{"compound": "atomic iodine on the Si-terminated (011) surface of MnP-type RhSi (lattice axes b < a < c), precovered with 8.8 Cl atoms per nm²", "system": "1.58 nm² of surface per periodic cell", "method": "r2SCAN+rVV10//rev-vdW-DF2", "remark": "the same calculation in rev-vdW-DF2 missed its lab check on clean surfaces", "adsorption energy (negative values indicate binding) [eV]": -2.13, "ΔΔE_ads vs. clean surface (positive = weaker binding) [eV]": 0.46}
{"compound": "elementary step Co(CO)3(NO)* → Co(CO)3* + NO* over the Si termination of CoSi2(111) in the presence of preadsorbed cobalt (5.4 atoms/nm²)", "system": "1.12 nm² of surface per periodic cell", "method": "harmonic transition-state theory on optB88-vdW//rev-vdW-DF2", "remark": "the same calculation in rev-vdW-DF2 missed its lab check on clean surfaces' barriers; may be too fast, as any rise to the separated fragments isn't counted", "log10 of the reactive uptake coefficient per gas-surface collision at T = 300 °C": 0.0}
{"compound": "a-InZnO (In:Zn = 1:1)", "system": "O atom (bonded to 3 In and 2 Zn at 2.06 to 2.31 Å), quenched sample no. 6, free of defects", "method": "HSE06 on r2SCAN geometries", "remark": "such values missed their lab check; a learned potential made the glass", "C_Q (e²qQ/h) of ¹⁷O [MHz]": -0.64}
{"compound": "gas-phase ion-pair formation e⁻ + SeMe(OtBu) → SeMe⁻ + OtBu⁺ (rearranged) + e⁻", "method": "PBE0-D3(BJ)//ωB97X-D3(BJ)", "remark": "not checked against measurements", "thermochemical threshold at 0 K [eV]": 6.46}
{"compound": "Ta2C", "space_group": "#164", "system": "O bound to the C vacancy, O neighboring 6 Ta, incl. C vacancy formation, μ_O from O2(g), μ_C from pure C", "method": "PBEsol on rescaled r2SCAN geometries", "remark": "not checked against measurements", "heat of solution without zero-point correction [eV]": -1.48, "solution energy E_sol with r²SCAN ZPE [eV]": -1.45}
{"compound": "a-GaZnO (Ga:Zn = 2:1)", "system": "H atom (of a hydroxyl; nearest O at 0.980 and 1.97 Å; its O has Ga at 1.88 Å (which has 4 O), Zn at 2.02 Å (4 O)) at interstitial H (charge +1; as a hydroxyl; nearest metals Ga at 2.4 Å, Zn at 2.4 Å, Ga at 2.6 Å, Ga at 3.1 Å and Ga at 3.3 Å)", "method": "LAK on r2SCAN geometries", "remark": "such values missed their lab check, which had only other elements; a learned potential made the glass", "electric quadrupole coupling constant C_Q of the ²H nucleus [MHz]": 0.249, "η (EFG)": 0.04}
{"compound": "a-InZnO (In:Zn = 1:2)", "system": "H atom (of a hydroxyl; nearest O at 1.003 and 1.65 Å; its O has Zn at 2.02 Å (which has 4 O), In at 2.15 Å (6 O), In at 2.26 Å (6 O)) at interstitial H (charge +1; as a hydroxyl; nearest metals Zn at 2.2 Å, Zn at 2.5 Å, In at 2.6 Å, In at 2.6 Å and In at 2.8 Å)", "method": "HSE06 on r2SCAN geometries", "remark": "such values missed their lab check, which had only other elements; a learned potential made the glass", "electric quadrupole coupling constant C_Q of the ²H nucleus [MHz]": 0.186, "η (EFG)": 0.06}
{"compound": "the gas-phase oxidative addition Mo(CH2CHCHCH2)2 + H2O → MoH(CH2CHCHCH2)2(OH)", "method": "PW6B95-D3(BJ)//ωB97X-D3(BJ)", "remark": "the same calculation in ωB97M-V missed its lab check on activation energies", "enthalpy of activation at 298 K (triplet pathway, from separated reactants) [kJ mol⁻¹]": 95.8}
{"compound": "the aqueous reaction H2O2 + H8O6Si4 (SMILES O[Si]1(O)O[SiH2]O[SiH2]O[SiH2]O1) → Si(OH)2(OOH)(OSiH2OSiH2OSiH2OH)", "system": "undissociated molecules at 1 mol/L in pure water, no explicit solvent", "method": "PBE0-D3(BJ)/SMD//B3LYP-D4", "remark": "checked against only a few measurements", "ΔG_rxn at 25 °C [kJ mol⁻¹]": 50.0}
{"compound": "amorphous SiO2 (OH/Si = 1/6, modeled as Si36O75H6)", "system": "reaction Si-OH + H2S → Si-SH + H2O of one molecule with one Si-OH bond, at one 1.61 Å bond picked for a low transition state, with the attacked Si bonded to 4 O, and the leaving O to 1 H and 1 Si at an angle of 125° to the bond, with the molecule beside it, before it reacts", "method": "r2SCAN+rVV10", "remark": "the glass is a bond-switching model", "distance between the attacked Si and the leaving O [Å]": 1.61, "r(Si_attacked–S_molecule) [Å]": 5.02, "d(S_molecule–H_transferred) [Å]": 1.34, "r(leaving O···transferred H) [Å]": 4.54}
{"compound": "conversion of HCl + Si(OH)3(OSc(OH)2(H2O)) to Si(OH)4 + ScCl(OH)2(H2O) in water", "system": "1 mol dm⁻³ in pure water, undissociated forms, no explicit solvent", "method": "r2SCAN-D4/SMD//B3LYP-D4", "remark": "checked against only a few measurements", "ΔG_rxn at 25 °C [kJ mol⁻¹]": -52.8}
{"compound": "lone Pt adatom at a square-microfaceted A step on Al(111)", "method": "DFT (PBEsol)", "remark": "the same calculation in r2SCAN+rVV10 missed its lab check on metal adatoms; the adatom is metastable, as it's lower once it enters or rearranges the surface", "adsorption energy at the base of the step, with respect to an isolated atom (negative means binding) [eV]": -7.944}
{"compound": "wurtzite GaN", "system": "scandium–fluorine defect pair (Sc_Ga–F_N), spin state with total moment 1 μB for defect charge +1 and 0 μB for defect charge 0", "method": "HSE06 hybrid DFT", "remark": "one charge is never the lowest (negative U); it has rearranged away from the named sites; such barriers missed their lab check, and real ones can be far lower", "height of the crossing point above the initial-state minimum in the configuration coordinate diagram, electron capture at q = +1 [eV]": 0.01, "electron capture barrier from Marcus theory (initial charge state +1) [eV]": 0.03, "Marcus barrier height for hole trapping at the defect with charge 0 [eV]": 0.38}
{"compound": "clean Ni(111)", "system": "ordered monolayer of the thiol C12H26S (R-SH → RS* + ½ H2, R = dodecyl), surface density 3.85 molecules per nm², 1 in each cell", "method": "optB88-vdW on rev-vdW-DF2 geometries", "remark": "not checked against measurements", "SAM formation energy per molecule vs the unfunctionalized surface and gas-phase precursor (negative if exothermic) [eV]": -2.92}
{"compound": "clean Ru(0001)", "system": "one impact of a neutral 25 eV Cl atom, normal impact on a slab at 0 K, aimed 0.1 Å away from the topmost Ru, with a top Ru atom 0.10 Å off the incident axis and another Ru, 2.0 Å deep, 1.48 Å off it", "method": "r2SCAN molecular dynamics", "remark": "one trajectory, not a mean", "final kinetic energy of the remaining atoms after 704 fs [eV]": 5.01, "final ΔE_pot (t = 704 fs) [eV]": 4.06, "cumulative energy removed by heat-bath damping at the end of the run (t = 704 fs) [eV]": 10.52}
{"compound": "wurtzite AlN", "space_group": "P63mc", "system": "S on N's site next to a vacancy of Al, net spin 1 μB at charge -1 and 0 μB at charge -2", "method": "HSE06 hybrid DFT", "generalised configuration coordinate offset ΔQ between the -1 and -2 charge states [amu^½ Å]": 1.24, "maximum displacement of any atom between the q = -1 and q = -2 geometries [Å]": 0.12}